First-principles data

r²SCAN on HSE06 geometries gives N on O's site in wurtzite ZnO (P63mc) (charge 0, spin 1/2, about Cs symmetry, nucleus: O with 4 Zn at 1.97 to 1.99 Å, 3.21 Å from the atom with the most spin, mean of 4 alike) (remark: its structure isn't quite that of the measured centre) a C_Q(¹⁷O) of 0.20 MHz and a Voronoi spin population of the atom of 0.018 electrons.
r²SCAN on HSE06 geometries gives a Fe dopant on an Al site (FeAl) in corundum (Al₂O₃) (charge +1, spin 1, about C1 symmetry, nucleus: O with 1 Fe at 1.87 Å and 3 Al at 1.88 to 2.03 Å, 1.87 Å from the atom with the most spin, the higher in isotropic coupling's size of 2 such) a C_Q(¹⁷O) of -4.58 MHz and a Voronoi spin population of the atom of 0.024 electrons.
r²SCAN on HSE06 geometries predicts that an Ag dopant on a Si site (AgSi) in alpha-quartz SiO₂ (charge 0, spin 1/2, about C2 symmetry, nucleus: O with 2 Si at 1.61 Å, 2.57 Å from the atom with the most spin, mean of 2 alike) (remark: HSE06, which gave the structure, may spread the hole too far) has a C_Q(¹⁷O) of -5.12 MHz and a Voronoi spin population of the atom of 0.021 electrons.
r²SCAN on HSE06 geometries predicts that a Ni dopant on a Ga site (NiGa) in beta-Ga₂O₃ (charge 0, spin 1/2, on the Ga site with 6 O at a mean 2.00 Å, about C1 symmetry, nucleus: O with 2 Ga at 1.81 to 1.90 Å and 1 Ni at 2.03 Å, 2.03 Å from the atom with the most spin) has a C_Q(¹⁷O) of 5.07 MHz and a Voronoi spin population of the atom of 0.103 electrons.
r²SCAN on HSE06 geometries predicts that the complex formed by a N dopant on an O site and an Al dopant on a Hf site (NO–AlHf) in baddeleyite-type HfO₂ (charge +1, spin 1/2, on the O site with 3 Hf at a mean 2.08 Å, about C1 symmetry, nucleus: O with 1 Al at 1.87 Å and 2 Hf at 2.07 to 2.10 Å, 2.47 Å from the atom with the most spin) (remark: this charge is never the stable one) has a C_Q(¹⁷O) of -1.54 MHz and a Voronoi spin population of the atom of 0.034 electrons.
r²SCAN on HSE06 geometries gives a Fe dopant on a Ti site (FeTi) in rutile (TiO₂) (charge +2, spin 2, about Cs symmetry, nucleus: O with 3 Ti at 1.94 to 1.98 Å, 4.14 Å from the atom with the most spin, mean of 2 alike) a C_Q(¹⁷O) of 1.27 MHz and a Voronoi spin population of the atom of 0.024 electrons.
r²SCAN on HSE06 geometries gives interstitial N in InGaZnO4 (P2/m) (Ga and Zn ordered in rows, charge +1, spin 1, about Cs symmetry, nucleus: O with 1 N at 1.24 Å, 1 Ga at 2.11 Å and 1 In at 2.31 Å, 1.24 Å from the atom with the most spin) (remark: this charge is never the stable one) a C_Q(¹⁷O) of -6.78 MHz and a Voronoi spin population of the atom of 0.537 electrons.
r²SCAN on HSE06 geometries gives the complex formed by interstitial H and interstitial F (Hᵢ–Fᵢ) in bixbyite In₂O₃ (Ia3̄, #206) (charge +1, spin 1/2, about C1 symmetry, nucleus: O with 4 In at 2.09 to 2.40 Å, 2.45 Å from the atom with the most spin) (remark: the defect's images may have set the spin's place) a C_Q(¹⁷O) of -5.64 MHz and a Voronoi spin population of the atom of 0.359 electrons.